Calculated properties

crystal, symmetry, case, functional, volume [Å³ per atom]
Pt1 Ru1 Si2 Zr1, I-4m2, -, DFT-PBE, 15.8
RuIrO4, Cmmm, -1.5% biaxial strain in the (100) plane, vdW-DF2, 11.2